## SiY2Zn (#123)
DFT (LDA) results
Fermi-surface average of vF: 3.754 10⁵ m/s

## InMgSbSn (#99), on the lattice of MgInSnBi
WC results
Fermi-surface average of vF: 9.025 10⁵ m/s

## AgInSeTe (R3m)
DFT (r2SCAN) results
remark: doubtful
Fermi-surface average of vF: 3.275 10⁵ m/s

## CeInLi2 (#123)
DFT (r2SCAN) results
Fermi-surface average of vF: 2.491 10⁵ m/s

## TaW2Ag (Fm-3m)
DFT (r2SCAN) results
remark: doubtful
Fermi-surface average of vF: 2.424 10⁵ m/s

## AgBiIn (#160)
rMGGAC results
remark: doubtful
Fermi-surface average of vF: 10.89 10⁵ m/s

## CaZrPI (R3m), on the lattice of SrZrPI
DFT-PBEsol results
Fermi-surface average of vF: 1.744 10⁵ m/s

## B19 PtV, +2.4% uniaxial strain along [100]
DFT-PBEsol results
Fermi-surface average of vF: 3.092 10⁵ m/s
total energy per atom referenced to zero strain: 9.404 meV/atom
tension-positive uniaxial stress: 8.868 GPa